DFT results

Calculations on Ba1 I6 Sr1 Tl2 [R3, No. 146] (+1.5% uniaxial strain along [0001]) with PBEsol yield a calculated bandgap of 3.26 eV.

With mBJ, we obtain for tetragonal YNbO4 [I41/a] a mh* (harmonic average over directions) of 2.432 m0.

With LDA, we obtain for Co3 Cu1 [P-6m2, No. 187] (+1.6% biaxial strain in the (0001) plane, other dimensions held) a mean density of states in a window of roughly ±0.2 eV centred on EF of 1.015 states/eV per atom, a Fermi-surface average of vF of 2.689 10⁵ m/s, a spin polarization P close to the Fermi level of -62.57 % and a maximum local spin moment of 1.583 μB.

With PBEsol+SOC, we obtain for Au4 Ni1 Pt5 [P4/mmm, No. 123] a mean density of states in a window of roughly ±0.2 eV centred on EF of 0.846 states/eV per atom, a maximum local spin moment of 0.683 μB and a magnitude of the largest atomic orbital magnetic moment of 0.052 μB.

Calculations on O9 Ta3 Y1 [Pnma, No. 62] (on the lattice of LaTa3O9) with TASK yield a calculated minimum direct band gap of 3.726 eV.

Calculations on C3 Si1 Ti8 [R-3m, No. 166] with PBEsol yield an E_f of -0.47 eV atom⁻¹.

With PET-OMat-S (machine-learned potential), we obtain for Bi2 O2 S1 [Pnnm, No. 58] (at 4.5 GPa) an atomic volume of 17.2 Å³/atom.

Calculations on VB3 [R-3m] with r2SCAN yield a mean density of states in a window of roughly ±0.2 eV centred on EF of 0.152 states/eV per atom.

Calculations on Al1 In5 N4 Sb2 [P3m1, No. 156] with PBEsol yield an E_f of -0.09 eV atom⁻¹.

With MEAM (force field), we obtain for Co4 Fe1 Ni8 [C2/m, No. 12] (at 4 GPa) an atomic volume of 10.9 Å³/atom.

With SG4, we obtain for Al1 Pt7 [Fm-3m, No. 225] an atomic volume of 14.8 Å³/atom.

Calculations on Hf2 O1 Zr1 [Cc, No. 9] (-0.5% biaxial strain in the (001) plane) with PBEsol yield a mean density of states in a window of roughly ±0.2 eV centred on EF of 0.351 states/eV per atom, an E_strained − E_unstrained of 0.749 meV atom⁻¹ and an average in-plane normal stress (+ tensile, − compressive) of -1.397 GPa.